{"formula": "Ba2PtAl2", "sg": "R-3m", "case": "(11-20) surface plane, 8.6 Å film", "xc": "PBEsol", "surface energy σ [J m⁻²]": 0.72}
{"formula": "Hf3Zr9O4", "sg": "R32", "case": "S substituting for O (next to 3 Hf and 3 Zr), 1 in 8", "xc": "r2SCAN+D3(BJ)", "substitutional energy [eV]": 2.93}